Simulation summary

When SrSiF6 [R-3m] is calculated with PBE0, the formation enthalpy is -3.68 eV/atom.
We ran r2SCAN on La₂CuMnPO₂Te [No. 129] and found that its total magnetic moment per atom is 0.00 μB per atom.
We ran r²SCAN+rVV10 on the thallium cadmium telluride Tl₂Cd₃Te₄ [No. 164] and found that its mass density is 6.84 g/cm3, its decomposition energy (negative if stable) is 45 meV atom⁻¹ and its energy of cohesion is 2.49 eV/atom.
We ran PBEsol on LiMgGeNbO₆ [No. 146] and found that its mass density is 4.86 g/cm3 and its decomposition energy (negative if stable) is 58 meV atom⁻¹.
We ran r2SCAN on the tantalum osmium carbide TaOsC [No. 143] and found that its mass density is 17.47 g/cm3, its decomposition energy (negative if stable) is 35 meV atom⁻¹, its energy of cohesion is 8.32 eV/atom and its DOS at the Fermi level is 0.41 per eV per atom.
When Zr₂Nb(SO₄)₄F₅ [No. 1] (spin-restricted) is calculated with r2SCAN, the atomic volume is 14.5 Å3/atom.
We ran r²SCAN+U on ε-titanium(II) oxide and found that its shear modulus is 134 GPa and its elastic modulus is 325 GPa.
When TaBF8 [P-1] is calculated with r²SCAN+rVV10, the formation enthalpy is -3.29 eV/atom.
When LiBe4P3 [R-3m] is calculated with r2SCAN, the compression modulus is 73 GPa.
When a (0001)-oriented surface of CrRu₃Al₂ intermetallic [No. 164] is calculated with r2SCAN, the vacuum work function is 4.59 eV.
When the lanthanum magnesium nickel nitride LaMgNiN₃ [No. 2] is calculated with r2SCAN, the formation enthalpy is -0.73 eV/atom.
When Sr2NiN2 [I4/mmm] is calculated with r²SCAN+rVV10 (remark: the magnetic order is undecided), the total magnetic moment per atom is 0.00 μB per atom.
We ran r2SCAN on FeCoAl₂ intermetallic [No. 123] and found that its total magnetic moment per atom is 0.00 μB per atom.
When YNi₄PSe₄ [No. 156] is calculated with r²SCAN+rVV10, the formation enthalpy is -0.71 eV/atom.
When the terbium iron nickel silicide Tb₂FeNiSi₂ [No. 31] is calculated with r2SCAN (remark: 4f moments left out), the total magnetic moment per atom is 0.00 μB per atom.
We ran r2SCAN on Ba₃Sb₂P₄ [No. 123] and found that its formation enthalpy is -0.65 eV/atom.
We ran r²SCAN+rVV10 on the (110) surface of Cs2SrCdI6 [I4/m] (another cut) and found that its surface energy σ is 0.30 J/m².
When InTiN2 [P3] is calculated with r2SCAN, the atomic volume is 13.0 Å3/atom.
We ran r2SCAN on Mg₆ZnFe₁₇O₃₁N [No. 1] and found that its highest magnetic moment on any atom is 3.84 μ_B, its saturation magnetisation μ_0M_s is 0.30 T and its lowest energy among non-FM spin configurations, referenced to FM is -343 meV per magnetic atom.
We ran r²SCAN+U on LiMn₂Ti₂VO₈ [No. 96] (remark: the magnetic order is undecided) and found that its total magnetic moment per atom is 0.21 μB per atom.
We ran r2SCAN on the iron copper germanide Fe₂CuGe [No. 123] and found that its formation enthalpy is -0.03 eV/atom.
When Au₂SbSe₃ [No. 2] is calculated with r²SCAN+rVV10, the calculated electronic band gap is 0.66 eV.
We ran r²SCAN+rVV10 on CuInO(AsO₄) [No. 2] and found that its total magnetic moment per atom is 0.00 μB per atom.
Experiment gives Zn3(PO4)2 (phase not stated) a formation enthalpy of -2892 kJ/mol (298 K). When trizinc bis(orthophosphate) [No. 41] is calculated with r2SCAN, the formation enthalpy is -2.10 eV/atom.